crystal  space group  case  measured  theory  remark  result
In$_2$AlPAs$_2$  Cm, no. 8  Al$_{\mathrm{i}}^{0}$ center, 30-atom simulation cell, with respect to the elemental phases  -  PBE+D3(BJ)  doubtful: it includes the strain energy of another functional's geometry  formation enthalpy 2.85 eV
zinc-blende InSb  F-43m  (110) surface, 4.7 Å film  ionisation energy 4.77 eV (single crystal, (110) face, photoelectric threshold)  r²SCAN  -  ionization potential (IP) 5.01 eV
face-centered cubic silver(001) surface  -  film thickness 12.2 Å  -  LDA (VWN)  -  density of electronic states g(E) within roughly 0.2 eV on either side of the Fermi level 0.276 states/eV per atom
AuAg$_3$  -  thin film exposing the (0001) face, ca. 7 Å thick, outermost silver exchanged for indium  -  PBE  -  average nearest-neighbour interatomic distance 2.925 angstrom; distance between the outermost atomic planes 5.273 angstrom; nearest-neighbor distance between a substituted site and the rest of the film 2.929 angstrom